Simulation summary

When the (101) surface of SrBaH4 in P4/mmm (14.1 Å film) is calculated with r2SCAN (remark: doubtful: it includes the strain energy of another functional's geometry), the surface energy is 0.29 J/m2. When the (100) surface plane of calcium ruthenium trioxide in Pnma (t_film = 5.5 Å) is calculated with r2SCAN, the surface energy is 1.39 J/m2. When the (110) surface plane of rock-salt titanium nitride in Fm3̄m (t_film = 10.4 Å) is calculated with PBEsol, the surface energy is 3.01 J/m2. We ran SevenNet-l3i5 (machine-learned potential) on the (110) surface plane of chalcopyrite cadmium tin arsenide (t_film = 8.6 Å) and found that its surface energy is 0.40 J/m2. When the (111) surface plane of CaF2-type nickel disilicide (t_film = 6.2 Å) is calculated with vdW-DF-cx, the surface energy is 1.45 J/m2. We ran PET-OMat-S (machine-learned potential) on the (11-20) surface of In2NP in P3m1 (9.7 Å film) and found that its surface energy is 0.38 J/m2. We ran PBEsol on the (001) surface plane of orthorhombic nickel germanide (t_film = 8.6 Å) and found that its surface energy is 1.69 J/m2. When the (112̄0) surface plane of Cd₂MgTe₃ in P3m1 (t_film = 4.6 Å) is calculated with PBE, the surface energy is 0.20 J/m2.